Calculated properties

According to r2SCAN, BiK<sub>3</sub>O<sub>4</sub> (P2/c) has a volumetric mass density of 4.69 g/cc, an energy above the lowest-energy combination of other phases of -44 meV atom⁻¹ and a cohesive energy of 3.46 eV/atom.
At the r2SCAN+rVV10 level, TlSbSe<sub>2</sub> (P2<sub>1</sub>/m) shows a volumetric mass density of 7.15 g/cc, an energy above the lowest-energy combination of other phases of 7 meV atom⁻¹ and a cohesive energy of 3.02 eV/atom.
At the r2SCAN level, PdSr<sub>2</sub>H<sub>3</sub> (Immm) shows a volumetric mass density of 4.67 g/cc, an energy above the lowest-energy combination of other phases of 95 meV atom⁻¹, a cohesive energy of 3.01 eV/atom and a density of states at the Fermi energy of 0.20 per eV per atom.
At the r2SCAN+rVV10 level, Zn<sub>2</sub>CaSb<sub>2</sub> (P-3m1) shows a volumetric mass density of 5.48 g/cc and a cohesive energy of 2.79 eV/atom.
At the r2SCAN level, BiInYb (P4/nmm) shows a volumetric mass density of 9.45 g/cc, an energy above the lowest-energy combination of other phases of 94 meV atom⁻¹, a cohesive energy of 2.78 eV/atom and a density of states at the Fermi energy of 0.91 per eV per atom.
At the r2SCAN+rVV10 level, RhAgCs<sub>2</sub>F<sub>6</sub> (Fm-3m) shows a volumetric mass density of 5.81 g/cc, an energy above the lowest-energy combination of other phases of -37 meV atom⁻¹ and a cohesive energy of 3.90 eV/atom.
According to r2SCAN+rVV10, Na(NH3)I (P21/m) has a volumetric mass density of 2.74 g/cc, an energy above the lowest-energy combination of other phases of 3 meV atom⁻¹ and a cohesive energy of 3.13 eV/atom.
At the r2SCAN+rVV10 level, Cs<sub>2</sub>S<sub>3</sub> (Cmc2<sub>1</sub>) shows a volumetric mass density of 3.60 g/cc, an energy above the lowest-energy combination of other phases of -38 meV atom⁻¹ and a cohesive energy of 3.18 eV/atom. Experiment gives Cs2S3 (Cmc21) a density of 3.47 g/cm³.